Computed values

| Crystal | Symmetry | System | Functional | Remark | Activation energy of diffusion at a fixed vacancy concentration [eV] |
|---|---|---|---|---|---|
| cubic hafnium monocarbide (HfC) | Fm-3m, cubic | silver diffusion by exchange with a vacancy, occupying the C lattice site, associated with a missing C atom | RPBE on r2SCAN geometries | the same calculation in r2SCAN missed its lab check | 3.41 |
| hexagonal tantalum mononitride (TaN) | P-6m2, hexagonal | cadmium diffusion by exchange with a vacancy, occupying the N lattice site, associated with a missing N atom | optB86b-vdW on r2SCAN geometries | the same calculation in r2SCAN missed its lab check; may not be converged with the cell's size; a structure wasn't relaxed in its final electronic state | 2.63 |
| hexagonal tantalum disilicide (TaSi2) | P6222, hexagonal | palladium diffusion by exchange with a vacancy, occupying the Ta lattice site, associated with a missing Ta atom | PBEsol on r2SCAN geometries | the same calculation in r2SCAN missed its lab check; an upper bound | 5.27 |
| cubic zirconium mononitride (ZrN) | Fm-3m, cubic | beryllium diffusion by exchange with a vacancy, occupying the N lattice site, associated with a missing N atom | r²SCAN | this method missed its lab check | 3.38 |
| cubic OsAl | Pm-3m, cubic | molybdenum diffusion by exchange with a vacancy, occupying the Al lattice site, associated with a missing Al atom | r²SCAN | this method missed its lab check | 5.15 |
| IrSi | Pnma | Ru migration by the vacancy mechanism, on Ir's site, paired with a vacancy of Ir, axes b < a < c | PBEsol on r2SCAN geometries | the same calculation in r2SCAN missed its lab check; an upper bound | 2.92 |
| tetragonal niobium trialuminide (NbAl3) | I4/mmm, tetragonal | potassium diffusion by exchange with a vacancy, occupying the Al lattice site, associated with a missing Al atom | optB86b-vdW on r2SCAN geometries | the same calculation in r2SCAN missed its lab check; an upper bound | 1.44 |
| orthorhombic molybdenum hemicarbide (Mo2C) | Pbcn, orthorhombic | manganese diffusion by exchange with a vacancy, on the Mo site, paired with a V_Mo, axes a < c < b | RPBE on r2SCAN geometries | the same calculation in r2SCAN missed its lab check; a lower path may be missing | 2.40 |